the reaction H2* → 2 H* on Mo(110) precovered with 2.3 C6H6 per nm², 1.75 nm² cell by rev-vdW-DF2 → breaking H–H bond length in the transition state 1.08 Å, ν‡ (magnitude of the imaginary frequency, fixed slab) 798 cm⁻¹, q_ads(TS), net Bader charge -0.37 e
periodic (001) heterostructure of rutile-structured TiO2 and SnO2, repeated bilayer of 2 and 1 cation planes, free of stress, P21/c structure, ideal rutile basis ordered so that a ≤ b, constant-strain monodomain values at 0 K by PBEsol (remark: the same calculation in r2SCAN+rVV10 missed its lab check; the rutile cell can't hold a distortion that may lower it; undoped rutile TiO2 comes out much too soft) → dielectric constant κ normal to the layers, averaged over the field range ±1 MV/cm 47.3, change in cross-plane polarization from 0 to 1 MV/cm 4.10 μC/cm², Wst (1 MV/cm, E ⊥ layers) 2.05 J/cm³
amorphous SiO2 surface bearing 4.1 OH groups per nm², reaction O-H* + HfCp2Cl2 → O-Hf(C5H5)Cl2* + CpH (HfCp2Cl2 = dichlorobis(cyclopentadienyl)hafnium) at a full inhibitor layer of bis(dimethylamino)dimethylsilane (bound by SiMe2(NMe2)2 + H* → SiC4H12N* + C2H7N; 2.1 per nm²), less one molecule per cell,, in-plane cell area 1.45 nm², pressure of the gas 10 Pa by transition-state theory on ωB97M-V//r2SCAN+rVV10 (remark: not checked against measurements; one patch of a glass that a learned potential made; the reference layer relaxed to a lower form; the slab has a lower form; with estimated vibrations) → lg(r_net / s⁻¹) per site, competing pathways excluded, T = 150 °C -8.3, lg(r_net / s⁻¹) per site, competing pathways excluded, T = 250 °C -7.1, lg(r_net / s⁻¹) per site, competing pathways excluded, T = 350 °C -6.1
amorphous Al2O3 with 7.2 OH per nm², SnCl4 adsorbed, 1.11 nm² cell by r2SCAN+rVV10 (remark: one patch of a glass that a learned potential made; the slab has a lower form) → nearest-neighbour distance from the molecule's Sn to surface O 2.19 Å, nearest-neighbour distance from the molecule's Cl to surface H 2.57 Å, maximum Sn-Cl bond strain in the molecule on adsorption 4 %, q_Bader of the adsorbed molecule -0.15 e
a shorted capacitor of tetragonal (P4mm) KNbO3 (001) between Al(001) electrodes, 16 cation planes thick, ending in NbO2 below and KO above, fcc Al strained to fit the film, abrupt single-domain model, polarized away from the top interface by r2SCAN+rVV10 (remark: not checked against measurements; an electrode reconstructed; carriers spilled into the film in r2SCAN+rVV10, so barriers and fields reflect a pinned band edge, not the interface) → polarization perpendicular to the film for the geometry of its central layers, taken at zero electric field 28.3 μC/cm²
abstraction reaction TaF5 + SiH3 → TaF4 + SiH3F in the gas phase by transition-state theory with Eckart tunneling on PBE0-D3(BJ)//ωB97X-D3(BJ) (remark: not checked against measurements; strong spin-orbit coupling is left out) → log₁₀[k∞(100 °C)/(cm³ molec⁻¹ s⁻¹)] -14.6, log₁₀[k∞(200 °C)/(cm³ molec⁻¹ s⁻¹)] -14.3, log₁₀[k∞(300 °C)/(cm³ molec⁻¹ s⁻¹)] -14.1, log₁₀[k∞(400 °C)/(cm³ molec⁻¹ s⁻¹)] -13.9
(2×1) phase of H-covered Si(001), reaction PH3(g) + H* → PH2* + H2(g) (exchange with a surface group; the two bonds swap partners) at a surface Ge atom next to Ge, surface cell area 2.36 nm² by ωB97M-V//r2SCAN+rVV10 with a CCSD(T) cluster correction (remark: not checked against measurements) → energy barrier measured from the adsorbed state 2.56 eV, TS energy vs. separated reactants 2.28 eV, ΔE‡_rev (adsorbed products) 2.61 eV, overall activation energy, largest rise from any state to a later one, with desorption included 2.56 eV
cubic indium(III) oxide, Co_In, S6 site of the In sublattice, no net charge by r²SCAN → Co displacement from the ideal lattice site 0.00 Å
hydroxylated monoclinic ZrO2(-111), with 4.5 bridging OH per nm², bis(ethylcyclopentadienyl)ruthenium adsorbed on a full inhibitor layer of trimethoxy(propyl)silane (bound by Si(nPr)(OMe)3 + H* → SiC5H13O2* + CH4O; 2.3 per nm²), 1.33 nm² cell by transition-state theory on r2SCAN+rVV10 (remark: not checked against measurements; with estimated vibrations) → Arrhenius activation energy of molecular desorption at 250 °C 0.57 eV, log10 of the frequency factor for molecular desorption in s⁻¹ at 250 °C 18.2, log10 of the molecular desorption rate constant in s⁻¹ at 150 °C 11.4, log10 of the molecular desorption rate constant in s⁻¹ at 250 °C 12.7
Al-substituted rutile TiO2 (8-f.u. supercell, 2 Al_Ti, 1 oxygen vacancy), most stable configuration found, (100)-oriented film coherently strained on RuO2, P1 symmetry, axes of the ideal rutile cell, monodomain, 0 K, fixed strain by PBEsol (remark: the same calculation in r2SCAN+rVV10 missed its lab check; functionals give different space groups; the cell is polar, so this may be a frozen ferroelectric's response; r2SCAN+rVV10 missed a lab check of how strain shifts anatase's soft mode; undoped rutile TiO2 comes out much too soft) → polarisation response to a 1 MV/cm field normal to the film, in the more polarisable sense 2.83 μC/cm², out-of-plane energy storage density at 1 MV/cm (softer polarity) 1.43 J/cm³
an isolated pair of neutral Cl and Cs atoms, lowest electronic state found by scalar-relativistic r2SCAN → HOMO level at 2 Å separation -3.97 eV, HOMO level at 2.2 Å separation -4.75 eV, HOMO level at 2.4 Å separation -5.17 eV
amorphous In-Ga-Zn oxide (In:Ga:Zn = 1:4:1), Ga atom (neighbours O at 1.82, 1.87 and 1.91 Å; nearest metal Zn at 2.61 Å; 3.89 Å from the defect) with the most spin in its sphere at an O vacancy holding one H (charge 0; as H on metal; the missing O was bonded to 1 In, 1 Ga and 2 Zn; nearest metals Zn at 1.7 Å, Zn at 1.9 Å, Ga at 2.2 Å, In at 2.4 Å and Ga at 3.5 Å) by LAK on r2SCAN geometries (remark: a learned potential made the glass; this form is never the stable one in HSE06) → integrated s spin density within the atom's PAW sphere 0.092 electrons, l = 1 projected spin population in the atom's PAW augmentation sphere 0.099 electrons, d-orbital spin population in the atom's PAW sphere 0.016 electrons
paired Sc_Al and V_N at the 180° DW on (10-10) in wz-AlN, (10-10) IDB*, defect charge q = +1, sites (0.333, 0.667, 0) and (0.333, 0.667, -0.5) referred to the non-polar parent structure, wall area per defect 93 Å² by HSE06 on r2SCAN+rVV10 geometries (remark: not checked against measurements; uncorrected for its images' field, which can attract the wall) → defect–domain-wall binding energy (positive = attractive) 0.260 eV, absolute difference in defect energy between the two domains 0.204 eV
Au/θ-TaN(0001) (single adatom, clean Ta-terminated surface) by transition-state theory on r2SCAN+rVV10 with rev-vdW-DF2's prefactor (remark: this method missed its lab check on barriers; the slab's magnetism may be an artefact) → adatom hop rate per path along the easy diffusion direction at 25 °C 6.3e+06 s⁻¹, adatom hop rate per path along the easy diffusion direction at 100 °C 7.6e+07 s⁻¹, adatom hop rate per path along the easy diffusion direction at 250 °C 1.3e+09 s⁻¹, adatom hop rate per path along the easy diffusion direction at 400 °C 6.1e+09 s⁻¹
dissociative electron attachment to gas-phase WHCl yielding WH⁻ + Cl by PBE0-D3(BJ)//ωB97X-D3(BJ) (remark: not checked against measurements) → thermochemical threshold at 0 K 3.57 eV
NbAs (I41md), slip by [1-10] on (001), between atomic planes 1.97 Å apart by LDA on r2SCAN geometries (remark: not checked against measurements) → unstable stacking fault energy γ_usf with relaxation only normal to the slip plane 1619 mJ/m²